The (Hf_Si–Oᵢ) defect complex in β-silicon nitride (space group P6₃/m) (spin state with total moment 0 μB for defect charge 0 and 1 μB for defect charge -1) was studied in HSE06 (remark: one charge is never the lowest (negative U)), where its transition level above valence band (0/-1) equals 2.63 eV and its transition level below conduction band (0/-1) equals 3.14 eV.